- iridium monosilicide [#62], randomly located oxygen interstitial defects (O_i), 3.0 defects per 100 lattice sites, static lattice, directionally averaged: r2SCAN + Kubo-Greenwood on PBEsol geometries (remark: not checked against measurements; part may come from the host's own distortion) residual resistivity ρ0 218 μΩ cm, residual resistivity per unit defect concentration 73 μΩ cm per % of sites
- titanium disilicide [#70], random distribution of Ge on the Si sublattice, mean over directions with stationary atoms, defect-to-lattice-site ratio 6.2:100, or 9% of the silicon positions: r2SCAN + Kubo-Greenwood on PBEsol geometries (remark: not checked against measurements; the extrapolation to zero broadening is over 20% unsure; unreliable and perhaps mostly an artifact, as the method gives even the perfect crystal a sizable resistivity) residual resistivity ρ0 3.1 μΩ cm, residual resistivity per unit defect concentration 0.50 μΩ cm per % of sites
- titanium carbide [#225], random distribution of Cl on the C sublattice, mean over directions with stationary atoms, defect-to-lattice-site ratio 2.9:100, or 6% of the carbon positions: PBEsol + Kubo-Greenwood (remark: not checked against measurements; the extrapolation to zero broadening is over 20% unsure) residual resistivity ρ0 68.2 μΩ cm, residual resistivity per unit defect concentration 24 μΩ cm per % of sites
- tungsten [#229], randomly located boron interstitial defects (B_i), 12.0 defects per 100 lattice sites, static lattice, directionally averaged: PBEsol + Kubo-Greenwood (remark: not checked against measurements; spin-orbit coupling, which is left out, would probably raise it) residual resistivity ρ0 66.9 μΩ cm, residual resistivity per unit defect concentration 5.6 μΩ cm per % of sites
- nickel monosilicide [#62], randomly located carbon interstitial defects (C_i), 12.0 for every 100 sites of the host lattice, starting from the site picked by a DFT search, stationary atoms, mean over transport directions: LDA + Kubo-Greenwood on PBEsol geometries (remark: not checked against measurements; the interstitials may not be on their most stable site; another site could change it twofold or more; a cell changed shape, which a film might not allow; not fully relaxed) residual resistivity ρ0 187 μΩ cm, residual resistivity per unit defect concentration 16 μΩ cm per % of sites
- CuAl2 [I4/mcm], randomly placed interstitial O atoms, 11.9 per 100 lattice sites, atoms at rest, averaged over directions: PBEsol + Kubo-Greenwood (remark: not checked against measurements; a cell changed shape, which a film might not allow) residual resistivity ρ0 59.0 μΩ cm, residual resistivity per unit defect concentration 5.0 μΩ cm per % of sites
- RuAl [Pm-3m], randomly placed Ru vacancies, 11.8 per 100 lattice sites, or 24% of the Ru sites, atoms at rest, averaged over directions: r2SCAN + Kubo-Greenwood on PBEsol geometries (remark: not checked against measurements) residual resistivity ρ0 75.2 μΩ cm, residual resistivity per unit defect concentration 6.4 μΩ cm per % of sites
- tantalum [#229], randomly located boron interstitial defects (B_i), 6.0 defects per 100 lattice sites, static lattice, directionally averaged: PBEsol + Kubo-Greenwood (remark: not checked against measurements) residual resistivity ρ0 32.7 μΩ cm, residual resistivity per unit defect concentration 5.5 μΩ cm per % of sites
- rhodium metal [#225], randomly located nitrogen interstitial defects (N_i), 5.8 defects per 100 lattice sites, static lattice, directionally averaged: LDA + Kubo-Greenwood on PBEsol geometries (remark: not checked against measurements) residual resistivity ρ0 12.5 μΩ cm, residual resistivity per unit defect concentration 2.2 μΩ cm per % of sites
- titanium monosilicide [#62], random distribution of Si on the Ti sublattice, mean over directions with stationary atoms, defect-to-lattice-site ratio 6.2:100, or 12% of the titanium positions: r2SCAN + Kubo-Greenwood on PBEsol geometries (remark: not checked against measurements; may be somewhat high, as the method gives the perfect crystal a resistivity too; the host has few or slow carriers, so it may be off severalfold; many defects may have changed form on relaxing) residual resistivity ρ0 161 μΩ cm, residual resistivity per unit defect concentration 26 μΩ cm per % of sites
- molybdenum disilicide [#139], chemical (antisite) disorder, long-range order parameter S = 0.90, with 1 fully ordered and 0 fully disordered, static lattice, directionally averaged: LDA + Kubo-Greenwood on PBEsol geometries (remark: not checked against measurements; the true value may be far higher, owing to localization; the host has few or slow carriers, so it may be off severalfold; run without spin, though such a defect may be magnetic) residual resistivity ρ0 419 μΩ cm
- tantalum carbide [#225], random distribution of H on the C sublattice, mean over directions with stationary atoms, defect-to-lattice-site ratio 5.8:100, or 12% of the carbon positions: r2SCAN + Kubo-Greenwood on PBEsol geometries (remark: not checked against measurements) residual resistivity ρ0 68.2 μΩ cm, residual resistivity per unit defect concentration 12 μΩ cm per % of sites